Simulation summary

Q: What does harmonic transition-state theory on rev-vdW-DF2 give for the reaction SiIOCH(CH3)2* → SiOCH(CH3)2* + I* on Si/Ti-terminated C54-TiSi2(131) (axes a < b < c) (remark: this method missed its lab check on barriers)?
A: The log10 of the forward rate constant in s⁻¹ (200 °C) is 12.1, the log10 of the forward rate constant in s⁻¹ (300 °C) is 12.1, the log10 of the forward rate constant in s⁻¹ (400 °C) is 12.2 and the log10 of the backward rate constant in s⁻¹ (300 °C, per site at unit coverages) is 8.6.

Q: What does harmonic transition-state theory on RPBE//rev-vdW-DF2 give for Al(acac)(CH3)(a) → Al(acac)(a) + CH3(a) at Ru(10-11) (acac: acetylacetonate)?
A: The log10 of the forward rate constant in s⁻¹ (200 °C) is 3.8, the log10 of the forward rate constant in s⁻¹ (300 °C) is 5.4, the log10 of the forward rate constant in s⁻¹ (400 °C) is 6.5 and the log10 of the backward rate constant in s⁻¹ (300 °C, per site at unit coverages) is 9.0.

Task: estimate the harmonic transition-state theory on r²SCAN+rVV10//rev-vdW-DF2 result for the reaction HCHO* → HCO* + H* on Mo(110) precovered with 1.8 CH2CHCHCH2 per nm² (1.12 nm² cell) (remark: the same calculation in rev-vdW-DF2 missed its lab check on clean surfaces' barriers; the layer has a lower arrangement that the search missed).
Answer: log10 of the forward rate constant in s⁻¹ (200 °C) 9.9, log10 of the forward rate constant in s⁻¹ (300 °C) 10.5, log10 of the forward rate constant in s⁻¹ (400 °C) 10.9 and log10 of the backward rate constant in s⁻¹ (300 °C, per site at unit coverages) 3.5

Q: What does harmonic transition-state theory on optB88-vdW//rev-vdW-DF2 give for the reaction Ti(CH3)Cp2* → TiCp2* + CH3* on Si-terminated TiSi(210) (axes b < c < a) (remark: the same calculation in rev-vdW-DF2 missed its lab check on barriers; the surface itself rearranges; only an estimate, as no saddle converged)?
A: The log10 of the forward rate constant in s⁻¹ (200 °C) is 4.3, the log10 of the forward rate constant in s⁻¹ (300 °C) is 5.8, the log10 of the forward rate constant in s⁻¹ (400 °C) is 6.8 and the log10 of the backward rate constant in s⁻¹ (300 °C, per site at unit coverages) is 7.2.

Task: estimate the harmonic transition-state theory on rev-vdW-DF2 result for RhO(hfac)* → RhO* + hfac* on the Rh(100) surface (hfac: hexafluoroacetylacetonate) (remark: this method missed its lab check on barriers; an earlier saddle may be higher).
Answer: log10 of the forward rate constant in s⁻¹ (200 °C) 7.2, log10 of the forward rate constant in s⁻¹ (300 °C) 8.1, log10 of the forward rate constant in s⁻¹ (400 °C) 8.8 and log10 of the backward rate constant in s⁻¹ (300 °C, per site at unit coverages) 9.8

Q: What does harmonic transition-state theory on RPBE//rev-vdW-DF2 give for Ni(iPr-amd)2* → Ni(CH3CH(CH2)NC(CH3)NCH(CH3)CH3)(iPr-amd)* + H* on Al/Ni-terminated NiAl(110) with 2.4 CH3 per nm² preadsorbed (1.64 nm² cell, iPr-amd: N,N'-diisopropylacetamidinate) (remark: DFT didn't follow the whole path; may be too fast, as any rise to the separated fragments isn't counted; the reactant is unbound in this method, so this means little)?
A: The log10 of the forward rate constant in s⁻¹ (200 °C) is 2.9, the log10 of the forward rate constant in s⁻¹ (300 °C) is 4.7 and the log10 of the forward rate constant in s⁻¹ (400 °C) is 6.1.

Q: What does harmonic transition-state theory on rev-vdW-DF2 give for the reaction Ir(cod)(Cp)* → Ir(Cp)* + cod* on Ir(211) (cod: 1,5-cyclooctadiene) (remark: this method missed its lab check on barriers; an adsorbate's ring lies on the surface, and has nearly left its metal; the barrier may be far too high, as the path may not begin at the reactant's lowest pose; only an estimate, as no saddle converged)?
A: The log10 of the forward rate constant in s⁻¹ (200 °C) is -33.7, the log10 of the forward rate constant in s⁻¹ (300 °C) is -25.1 and the log10 of the forward rate constant in s⁻¹ (400 °C) is -19.0.

Task: estimate the harmonic transition-state theory on rev-vdW-DF2 result for the reaction Al(CH3O)I2* → Al(CH3O)I* + I* on Al-terminated D023-ZrAl3(110) (remark: this method missed its lab check on barriers).
Answer: log10 of the forward rate constant in s⁻¹ (200 °C) 11.8, log10 of the forward rate constant in s⁻¹ (300 °C) 11.9, log10 of the forward rate constant in s⁻¹ (400 °C) 11.9, log10 of the backward rate constant in s⁻¹ (300 °C, per site at unit coverages) 11.8 and log10 of the reaction probability per collision from the gas (300 °C) 0.0

Task: estimate the harmonic transition-state theory on RPBE//rev-vdW-DF2 result for the reaction cyclo[C(CH2CH3)CH2CH2CHCH]* → EtCpH* + H* on Al-terminated Ni2Al3(10-11) (EtCpH: 1-ethylcyclopentadiene).
Answer: log10 of the forward rate constant in s⁻¹ (200 °C) 2.2, log10 of the forward rate constant in s⁻¹ (300 °C) 4.2, log10 of the forward rate constant in s⁻¹ (400 °C) 5.5 and log10 of the backward rate constant in s⁻¹ (300 °C, per site at unit coverages) 3.1

Task: estimate the harmonic transition-state theory on optB88-vdW//rev-vdW-DF2 result for the reaction Hf(NH2)CpCl2* → HfCpCl2* + NH2* on Hf/N-terminated HfN(100) (remark: the same calculation in rev-vdW-DF2 missed its lab check on barriers).
Answer: log10 of the forward rate constant in s⁻¹ (200 °C) 4.1, log10 of the forward rate constant in s⁻¹ (300 °C) 5.7, log10 of the forward rate constant in s⁻¹ (400 °C) 6.8 and log10 of the backward rate constant in s⁻¹ (300 °C, per site at unit coverages) 10.5

Q: What does harmonic transition-state theory on r²SCAN+rVV10//rev-vdW-DF2 give for the reaction Al(N(CH3)2)(Me-amd)* → Al(N(CH3)2)* + Me-amd* on Al/Cu-terminated θ-CuAl2(101) (Me-amd: N,N'-dimethylacetamidinate) (remark: the same calculation in rev-vdW-DF2 missed its lab check on barriers; the saddle has no imaginary mode on a rigid slab)?
A: The log10 of the forward rate constant in s⁻¹ (200 °C) is -2.1, the log10 of the forward rate constant in s⁻¹ (300 °C) is 0.1, the log10 of the forward rate constant in s⁻¹ (400 °C) is 1.7 and the log10 of the backward rate constant in s⁻¹ (300 °C, per site at unit coverages) is 5.7.

Q: What does harmonic transition-state theory on optB88-vdW//rev-vdW-DF2 give for the splitting of adsorbed CH3CH2CHC into adsorbed CH3CHCHC and one hydrogen adatom on the silicon-terminated (210) face of HfSi (axis lengths b < c < a) (remark: the same calculation in rev-vdW-DF2 missed its lab check on barriers)?
A: The log10 of the forward rate constant in s⁻¹ (200 °C) is 7.8, the log10 of the forward rate constant in s⁻¹ (300 °C) is 8.6, the log10 of the forward rate constant in s⁻¹ (400 °C) is 9.2 and the log10 of the backward rate constant in s⁻¹ (300 °C, per site at unit coverages) is 8.2.

Task: estimate the harmonic transition-state theory on RPBE//rev-vdW-DF2 result for the reaction SiH2I2* → SiHI2* + H* on Si-terminated MnP-type RhSi(011) (axes b < a < c) precovered with 8.8 Cl per nm² (supercell area of 1.58 nm²) (remark: no saddle, and the path may rise further; the reactant is unbound in this method, so this means little).
Answer: log10 of the forward rate constant in s⁻¹ (200 °C) 8.3, log10 of the forward rate constant in s⁻¹ (300 °C) 9.2 and log10 of the forward rate constant in s⁻¹ (400 °C) 9.8

Q: What does harmonic transition-state theory on optB88-vdW//rev-vdW-DF2 give for the elementary step CH2CH* → CH2C* + H* on the Al/Cu-terminated η2-CuAl(001) surface, with cell axes ordered b < c < a (remark: the same calculation in rev-vdW-DF2 missed its lab check on barriers)?
A: The log10 of the forward rate constant in s⁻¹ (200 °C) is -1.5, the log10 of the forward rate constant in s⁻¹ (300 °C) is 1.2, the log10 of the forward rate constant in s⁻¹ (400 °C) is 3.0 and the log10 of the backward rate constant in s⁻¹ (300 °C, per site at unit coverages) is 4.1.

Task: estimate the harmonic transition-state theory on optB88-vdW//rev-vdW-DF2 result for the reaction HI* → H* + I* on Mo/Si-terminated tetragonal MoSi2(110) (remark: the same calculation in rev-vdW-DF2 missed its lab check on barriers).
Answer: log10 of the forward rate constant in s⁻¹ (200 °C) 11.6, log10 of the forward rate constant in s⁻¹ (300 °C) 11.8, log10 of the forward rate constant in s⁻¹ (400 °C) 11.9, log10 of the backward rate constant in s⁻¹ (300 °C, per site at unit coverages) 0.9 and log10 of the reaction probability per collision from the gas (300 °C) 0.0

Task: estimate the harmonic transition-state theory on optB88-vdW//rev-vdW-DF2 result for the reaction Ni(cyclo[C(CHCH3)CHCHCHCH])(EtCp)* → Ni(EtCp)* + cyclo[C(CHCH3)CHCHCHCH]* on Ni/Si-terminated NiSi(010) (axes b < a < c) (remark: the same calculation in rev-vdW-DF2 missed its lab check on barriers; an adsorbate's ring lies on the surface, and has nearly left its metal; the surface itself rearranges).
Answer: log10 of the forward rate constant in s⁻¹ (200 °C) 9.8, log10 of the forward rate constant in s⁻¹ (300 °C) 10.6 and log10 of the forward rate constant in s⁻¹ (400 °C) 11.2

Task: estimate the harmonic transition-state theory on r²SCAN+rVV10//rev-vdW-DF2 result for the reaction Co(iPr-amd)2* → Co(CH3CH(CH3)NC(CH2)NCH(CH3)CH3)(iPr-amd)* + H* on Si-terminated CoSi2(111) precovered with 16.1 Si per nm² (1.49 nm² cell, iPr-amd: N,N'-diisopropylacetamidinate) (remark: the same calculation in rev-vdW-DF2 missed its lab check on clean surfaces' barriers; may be too fast, as any rise to the separated fragments isn't counted; may be bound too weakly, as this method favours another spin).
Answer: log10 of the forward rate constant in s⁻¹ (200 °C) 2.4, log10 of the forward rate constant in s⁻¹ (300 °C) 4.4, log10 of the forward rate constant in s⁻¹ (400 °C) 5.7 and log10 of the reaction probability per collision from the gas (300 °C) -5.5

Q: What does harmonic transition-state theory on RPBE//rev-vdW-DF2 give for the reaction Zr(CH3)2(Cp)* → Zr(CH3)2* + (Cp)* on Si-terminated ZrSi2(021) (axes c < a < b) (remark: only an estimate, as no saddle converged)?
A: The log10 of the forward rate constant in s⁻¹ (200 °C) is -8.6, the log10 of the forward rate constant in s⁻¹ (300 °C) is -4.8, the log10 of the forward rate constant in s⁻¹ (400 °C) is -2.2 and the log10 of the backward rate constant in s⁻¹ (300 °C, per site at unit coverages) is 1.9.

Task: estimate the harmonic transition-state theory on r²SCAN+rVV10//rev-vdW-DF2 result for the reaction Ni(CH2CHCH2)2* → Ni(CH2CHCH2)* + CH2CHCH2* on Ni-terminated δ-Ni2Si(100) (axes b < a < c) precovered with 4.8 I per nm² (supercell area of 1.05 nm²) (remark: the same calculation in rev-vdW-DF2 missed its lab check on clean surfaces' barriers; close to its periodic image, so may depend on the cell's size; the layer rearranges into a higher form than its reference, and a lower one may exist; may be too fast, as any rise to the separated fragments isn't counted).
Answer: log10 of the forward rate constant in s⁻¹ (200 °C) 9.9, log10 of the forward rate constant in s⁻¹ (300 °C) 10.2 and log10 of the forward rate constant in s⁻¹ (400 °C) 10.4

Task: estimate the harmonic transition-state theory on RPBE//rev-vdW-DF2 result for the reaction AlH(CH3)2* + RuCl4* → AlH(CH3)2Cl* + RuCl3* on Al/Ru-terminated RuAl(110) (remark: close to its periodic image, so may depend on the cell's size; the barrier may be too low, as DFT didn't follow the whole path).
Answer: log10 of the forward rate constant in s⁻¹ (200 °C, per site at unit coverages) -1.0, log10 of the forward rate constant in s⁻¹ (300 °C, per site at unit coverages) 1.4, log10 of the forward rate constant in s⁻¹ (400 °C, per site at unit coverages) 3.1 and log10 of the backward rate constant in s⁻¹ (300 °C, per site at unit coverages) 9.8

Q: What does harmonic transition-state theory on RPBE//rev-vdW-DF2 give for the decomposition of surface-bound Si3H8 to surface-bound SiH3SiH2SiH2 and H on Si-terminated PtSi(011) (b < a < c) bearing an Cl precoverage of 6.3 per nm² (supercell area of 1.58 nm²) (remark: the surface itself rearranges; the reactant is unbound in this method, so this means little)?
A: The log10 of the forward rate constant in s⁻¹ (200 °C) is -7.4, the log10 of the forward rate constant in s⁻¹ (300 °C) is -4.3 and the log10 of the forward rate constant in s⁻¹ (400 °C) is -2.1.

Q: What does harmonic transition-state theory on r²SCAN+rVV10//rev-vdW-DF2 give for the reaction ScCp2Cl* → ScCpCl* + (Cp)* on Al/Sc-terminated Al3Sc(111) precovered with 3.4 CH3CH(CH2)CH3 per nm² (supercell area of 2.03 nm²) (remark: the same calculation in rev-vdW-DF2 missed its lab check on clean surfaces' barriers; DFT didn't follow the whole path; may be too fast, as any rise to the separated fragments isn't counted)?
A: The log10 of the forward rate constant in s⁻¹ (200 °C) is -16.5, the log10 of the forward rate constant in s⁻¹ (300 °C) is -11.7, the log10 of the forward rate constant in s⁻¹ (400 °C) is -8.3 and the log10 of the reaction probability per collision from the gas (300 °C, if the layer doesn't block it) is -24.5.

Q: What does harmonic transition-state theory on RPBE//rev-vdW-DF2 give for the reaction SiHCl3* → SiCl3* + H* on Si-terminated NiSi2(111) precovered with 8.7 Cl per nm² (1.15 nm² cell) (remark: the surface itself rearranges; the barrier may be too high, as the path starts above the reactants' lowest state; the layer rearranges into a higher form than its reference, and a lower one may exist; may be too fast, as any rise to the separated fragments isn't counted; the reactant is unbound in this method, so this means little)?
A: The log10 of the forward rate constant in s⁻¹ (200 °C) is -25.2, the log10 of the forward rate constant in s⁻¹ (300 °C) is -18.6 and the log10 of the forward rate constant in s⁻¹ (400 °C) is -13.9.

Task: estimate the harmonic transition-state theory on r²SCAN+rVV10//rev-vdW-DF2 result for the reaction Co(CO)2* → Co(CO)* + CO* on Al/Co-terminated CoAl(110) (remark: the same calculation in rev-vdW-DF2 missed its lab check on barriers; a ligand is bound by another atom than usual; the energy of spin polarization is rev-vdW-DF2's; the slab's lower magnetic state isn't used).
Answer: log10 of the forward rate constant in s⁻¹ (200 °C) 7.9, log10 of the forward rate constant in s⁻¹ (300 °C) 8.8 and log10 of the forward rate constant in s⁻¹ (400 °C) 9.4

Q: What does harmonic transition-state theory on rev-vdW-DF2 give for the surface reaction WOCl4* → WOCl3* + Cl* on silicon-terminated tetragonal WSi2(112) precovered with 3.2 N(CH3)2/nm² (supercell area of 1.24 nm²) (remark: this method missed its lab check on clean surfaces' barriers; the layer rearranges into a higher form than its reference, and a lower one may exist; may be too fast, as any rise to the separated fragments isn't counted)?
A: The log10 of the forward rate constant in s⁻¹ (200 °C) is 1.4, the log10 of the forward rate constant in s⁻¹ (300 °C) is 3.4 and the log10 of the forward rate constant in s⁻¹ (400 °C) is 4.8.

Q: What does harmonic transition-state theory on RPBE//rev-vdW-DF2 give for the reaction Si3H8* + I* → SiH3SiH2SiH2* + HI* on Si-terminated Mo3Si(110) precovered with 5.9 I per nm² (supercell area of 1.35 nm²) (remark: it may split as it lands; the layer rearranges into a higher form than its reference, and a lower one may exist)?
A: The log10 of the forward rate constant in s⁻¹ (200 °C, per site at unit coverages) is -16.7, the log10 of the forward rate constant in s⁻¹ (300 °C, per site at unit coverages) is -11.9 and the log10 of the forward rate constant in s⁻¹ (400 °C, per site at unit coverages) is -8.5.